Q: What does vdW-DF3-opt2 give for ordered W0.5Mo1.5Ta0.5Nb0.5 [Cmm2]?
A: The ΔHf is -0.07 eV atom⁻¹.

Q: What does PET-OMat-S (machine-learned potential) give for Ba2CaS3 [P-3m1]?
A: The ΔHf is -2.07 eV atom⁻¹.

Task: estimate the GGA-PBEsol result for the calcium zinc silicide CaZn4Si3 [P4/mmm].
Answer: ΔHf -0.16 eV atom⁻¹

Task: estimate the HSE06 result for C5Ge4Si3 [P3m1] (remark: doubtful: it includes the strain energy of another functional's geometry).
Answer: ΔHf 0.65 eV atom⁻¹

Task: estimate the TPSS result for PbH2CdO2Cl2 [P3m1].
Answer: ΔHf -1.07 eV atom⁻¹

Q: What does BEEF-vdW give for Pt2Cu3Ni3 intermetallic [Fmmm]?
A: The ΔHf is -0.06 eV atom⁻¹.

Q: What does LDA give for Cd3SSe2 [I-4m2]?
A: The ΔHf is -0.57 eV atom⁻¹.

Task: estimate the MACE-MPA-0 (machine-learned potential) result for the palladium nickel germanide PdNi2Ge4 [R-3m].
Answer: ΔHf -0.27 eV atom⁻¹

Q: What does GGA-PBEsol give for In6PAs3Sb2 [P3m1]?
A: The ΔHf is -0.12 eV atom⁻¹.

Task: estimate the LDA result for Mo3S5Se [P3m1].
Answer: ΔHf -1.04 eV atom⁻¹

Q: What does rVV10 give for the zirconium tin sulfide Zr2SnS6 [P-3m1]?
A: The ΔHf is -1.30 eV atom⁻¹.

Q: What does r2SCAN+SOC give for the zirconium niobium nitride ZrNb2N [P4/nmm]?
A: The ΔHf is -0.93 eV atom⁻¹.